crystal; case; functional; remark; C_Q(⁷¹Ga) [MHz]
amorphous ternary oxide containing indium and gallium in a mole ratio of 1 to 5; "Ga atom (bonded to 5 O; 3.45 Å from the defect) at an O vacancy holding one H (charge -1; as H on metal; the missing O was bonded to 1 In and 2 Ga; nearest metals In at 1.8 Å, Ga at 2.0 Å, Ga at 2.2 Å, Ga at 3.3 Å and Ga at 3.5 Å)"; HSE06 on r2SCAN geometries; "such values missed their lab check; a learned potential made the glass; metals trap two of the electrons, and in HSE06 such forms are almost never as stable as charge +1"; 16.3